vanadium nitride VN (space group No. 225), in tension along [110], other stresses relaxed
functional: DFT-r2SCAN
remark: in r2SCAN the structure is unstable, or nearly so, even before it's strained
lateral strain in the [001] direction at 30% elongation: -6.0 %
lateral strain in the [001] direction at 32.5% elongation: -6.5 %
lateral strain in the [001] direction at 35% elongation: -6.8 %
lateral strain in the [001] direction at 37.5% elongation: -7.2 %
lateral strain in the [001] direction at 40% elongation: -7.5 %
lateral strain in the [001] direction at 42.5% elongation: -7.8 %

NH-decorated O vacancy near the interface of amorphous Al2O3 on a β-Ga2O3(-201) substrate, 1.1 Å into the amorphous Al2O3 from interface 1
functional: DFT-r2SCAN
remark: one site in one model; the passivant doesn't stay bonded at the defect; not checked against measurements
energy released on binding a free NH radical (positive if bound), charge +1 throughout: 5.45 eV